Computed values

According to DFT (LDA), Al-site Ga (next to 2 Co and 6 Ru) in Ru₂CoAl₃ in Fmmm, #69 (1 in 12) has a density of states within about 0.4 eV of the Fermi energy of 0.710 states/eV per atom.
According to DFT-r2SCAN, Ba₈Cu₃Au₃Zn₂ in Fmm2, #42 has a density of states within about 0.4 eV of the Fermi energy of 0.750 states/eV per atom and an excess enthalpy over a mechanical mixture of Pmm2 Ba₄Au₃Zn and Pmm2 Ba₄Cu₃Zn of 0.034 meV/atom.